Calculated properties

We ran r2SCAN meta-GGA on MnNi2P in Pnma and found that its atomic volume is 11.8 A^3/atom.